WC gives the (100) facet of tetragonal Fe$_2$CaSiP [I4mm, No. 107] (7.7 Å thin film) (remark: doubtful: it includes the strain energy of another functional's geometry) a surface formation energy of 2.12 J m-2.

r2SCAN meta-GGA gives the (100) surface of V2O3 [C2/m] (9.9 Å film) an average distance from each atom to its closest neighbor of 1.901 Å, a slab thickness d between the centres of the outermost atoms of 9.240 Å and a smallest interatomic separation of 1.772 Å.